Simulation summary

Task: estimate the r2SCAN meta-GGA result for CrPt6Au [P4/mmm].
Answer: stiffness matrix element C11 306 GPa, stiffness matrix element C12 208 GPa, stiffness matrix element C13 199 GPa, stiffness matrix element C33 302 GPa, stiffness matrix element C44 73.1 GPa and stiffness matrix element C66 86.7 GPa

Task: estimate the r2SCAN meta-GGA result for BaRh4Sn6 [I-42m].
Answer: stiffness matrix element C11 196 GPa, stiffness matrix element C12 48.2 GPa, stiffness matrix element C13 63.7 GPa, stiffness matrix element C33 218 GPa, stiffness matrix element C44 59.3 GPa and stiffness matrix element C66 26.2 GPa

Task: estimate the r2SCAN+rVV10 result for Sn(SCN)2 [P-1].
Answer: stiffness matrix element C45 1.3 GPa, stiffness matrix element C46 1.0 GPa and stiffness matrix element C56 1.3 GPa

Task: estimate the r2SCAN meta-GGA result for VW2Al [Ama2].
Answer: stiffness matrix element C11 481 GPa, stiffness matrix element C12 123 GPa, stiffness matrix element C13 119 GPa, stiffness matrix element C22 407 GPa, stiffness matrix element C23 180 GPa and stiffness matrix element C33 405 GPa

Q: What does r2SCAN+U give for CoNb2(P2O7)3 [P2_1/c]?
A: The stiffness matrix element C46 is 5.6 GPa.

Q: What does r2SCAN meta-GGA give for ScVRh2Sb2 [Pmn2_1]?
A: The stiffness matrix element C11 is 223 GPa, the stiffness matrix element C12 is 96.7 GPa, the stiffness matrix element C13 is 106 GPa, the stiffness matrix element C22 is 218 GPa, the stiffness matrix element C23 is 104 GPa and the stiffness matrix element C33 is 216 GPa.

Task: estimate the r2SCAN meta-GGA result for Cu2AlS3 [Cc].
Answer: stiffness matrix element C44 21.4 GPa, stiffness matrix element C55 28.0 GPa, stiffness matrix element C66 36.2 GPa, stiffness matrix element C15 11.2 GPa, stiffness matrix element C25 -12.6 GPa and stiffness matrix element C35 -2.9 GPa

Q: What does r2SCAN meta-GGA give for SrRh5P2 [Immm]?
A: The stiffness matrix element C44 is 26.9 GPa, the stiffness matrix element C55 is 123 GPa and the stiffness matrix element C66 is 77.9 GPa.

Q: What does r2SCAN meta-GGA give for Y2Pt8P [Amm2]?
A: The stiffness matrix element C11 is 305 GPa, the stiffness matrix element C12 is 128 GPa, the stiffness matrix element C13 is 132 GPa, the stiffness matrix element C22 is 233 GPa, the stiffness matrix element C23 is 143 GPa and the stiffness matrix element C33 is 264 GPa.

Q: What does r2SCAN meta-GGA give for Au3Ge4 [C2/m]?
A: The stiffness matrix element C44 is 18.9 GPa, the stiffness matrix element C55 is 25.4 GPa, the stiffness matrix element C66 is 25.3 GPa, the stiffness matrix element C15 is 3.0 GPa, the stiffness matrix element C25 is 2.6 GPa and the stiffness matrix element C35 is 8.6 GPa.

Q: What does r2SCAN+rVV10 give for C2H2Cl2Cu2N3 [Pnna]?
A: The stiffness matrix element C11 is 50.1 GPa, the stiffness matrix element C12 is 23.4 GPa, the stiffness matrix element C13 is 25.2 GPa, the stiffness matrix element C22 is 51.7 GPa, the stiffness matrix element C23 is 24.2 GPa and the stiffness matrix element C33 is 68.5 GPa.

Q: What does r2SCAN meta-GGA give for Hf3Mo3As2P [P-62m]?
A: The stiffness matrix element C11 is 350 GPa, the stiffness matrix element C12 is 147 GPa, the stiffness matrix element C13 is 121 GPa, the stiffness matrix element C33 is 338 GPa and the stiffness matrix element C44 is 133 GPa.

Task: estimate the r2SCAN+rVV10 result for In2Te3 [Cc].
Answer: stiffness matrix element C46 0.1 GPa

Q: What does r2SCAN meta-GGA give for Lu2GeO5 [P2_1/c]?
A: The stiffness matrix element C11 is 230 GPa, the stiffness matrix element C12 is 129 GPa, the stiffness matrix element C13 is 46.2 GPa, the stiffness matrix element C22 is 294 GPa, the stiffness matrix element C23 is 102 GPa and the stiffness matrix element C33 is 196 GPa.

Task: estimate the r2SCAN meta-GGA result for LaRu2AlC [Cmcm].
Answer: stiffness matrix element C11 197 GPa, stiffness matrix element C12 93.5 GPa, stiffness matrix element C13 130 GPa, stiffness matrix element C22 241 GPa, stiffness matrix element C23 104 GPa and stiffness matrix element C33 216 GPa

Q: What does r2SCAN+U give for Sr3CrSn2O9 [C2/m]?
A: The stiffness matrix element C44 is 89.4 GPa, the stiffness matrix element C55 is 105 GPa, the stiffness matrix element C66 is 99.3 GPa, the stiffness matrix element C15 is -5.9 GPa, the stiffness matrix element C25 is 13.9 GPa and the stiffness matrix element C35 is 2.1 GPa.

Task: estimate the r2SCAN meta-GGA result for FeAl2Se3S [P1].
Answer: stiffness matrix element C45 0.0 GPa, stiffness matrix element C46 0.0 GPa and stiffness matrix element C56 0.4 GPa

Task: estimate the r2SCAN meta-GGA result for Mg5ZrZn6 [Cmmm].
Answer: stiffness matrix element C44 39.9 GPa, stiffness matrix element C55 60.5 GPa and stiffness matrix element C66 16.4 GPa

Q: What does r2SCAN meta-GGA give for Pt5Zn4Ga [P4/mmm]?
A: The stiffness matrix element C11 is 335 GPa, the stiffness matrix element C12 is 107 GPa, the stiffness matrix element C13 is 161 GPa, the stiffness matrix element C33 is 247 GPa, the stiffness matrix element C44 is 69.6 GPa and the stiffness matrix element C66 is 55.4 GPa.

Task: estimate the r2SCAN meta-GGA result for Hf2PdPtSn2 [Pm].
Answer: stiffness matrix element C11 241 GPa, stiffness matrix element C12 98.6 GPa, stiffness matrix element C13 91.0 GPa, stiffness matrix element C22 241 GPa, stiffness matrix element C23 91.0 GPa and stiffness matrix element C33 248 GPa

Task: estimate the r2SCAN meta-GGA result for V3Mo3Si2 [R32].
Answer: stiffness matrix element C11 421 GPa, stiffness matrix element C12 146 GPa, stiffness matrix element C13 151 GPa, stiffness matrix element C33 415 GPa, stiffness matrix element C44 146 GPa and stiffness matrix element C14 12.9 GPa

Q: What does r2SCAN meta-GGA give for LaMg4Ru [Pmma]?
A: The stiffness matrix element C44 is 32.6 GPa, the stiffness matrix element C55 is 33.4 GPa and the stiffness matrix element C66 is 42.1 GPa.

Task: estimate the r2SCAN meta-GGA result for Ca3Ru2Ga9 [Immm].
Answer: stiffness matrix element C44 45.7 GPa, stiffness matrix element C55 67.7 GPa and stiffness matrix element C66 57.1 GPa

Task: estimate the r2SCAN meta-GGA result for HfZrIn [I4mm].
Answer: stiffness matrix element C11 119 GPa, stiffness matrix element C12 116 GPa, stiffness matrix element C13 98.7 GPa, stiffness matrix element C33 122 GPa, stiffness matrix element C44 102 GPa and stiffness matrix element C66 67.2 GPa